r2SCAN+rVV10 run on a-Si3N4 surface bearing 4.3 NH2 groups and 4.3 NH groups per nm², reaction N-H* + HfI4 → N-HfI3* + HI at a full inhibitor layer of acetic acid (bound by AcOH + NH2* → C2H3O2* + NH3; 4.3 per nm²), less one molecule per cell,, 1.16 nm² periodic slab model (remark: one patch of a glass that a learned potential made; the slab has a lower form) finished: qB(reacting N, TS) from Bader charge analysis = -2.10 e, qB(reacting H, TS) from Bader charge analysis = 0.10 e, qB(reacting Hf, TS) from Bader charge analysis = 2.30 e, qB(reacting I, TS) from Bader charge analysis = -0.17 e